Calculated properties

When NaFeO3 (space group Pm-3m) is calculated with r2SCAN+U, the E_f is -1.23 eV/atom.
We ran r2SCAN+U on ZnFe2CrO6 (space group R3) and found that its E_f is -1.77 eV/atom.
When Fr3AlCl6 (space group P21/m) is calculated with r2SCAN+rVV10, the volume is 34.3 A^3/atom.
When Mo3Se4S2 (space group Cmcm) is calculated with HSE06, the theoretical VBM–CBM gap is 1.56 eV.
When Fe2NiPd (space group I4/mmm) is calculated with r2SCAN, the net magnetic moment μ is 1.75 μB/atom.
We ran r2SCAN on Ni5Ga3 (space group Pmm2) and found that its E_f is -0.30 eV/atom.
We ran r2SCAN on V(OH)F (space group Pmn21) and found that its ρ is 3.84 g/cc and its cohesive energy is 4.80 eV/atom.
We ran the learned potential PET-OMATPES, at its own relaxed structure and not DFT's on Ni8Rh5As5 (space group I4/m) and found that its volume after relaxation with a machine learning potential is 12.54 A^3/atom, its E_f (MLIP energies, MLIP-relaxed geometries) is -0.176 eV/atom and its energy relative to competing phases from a machine-learning potential at its own optimized geometries is 167 meV atom⁻¹.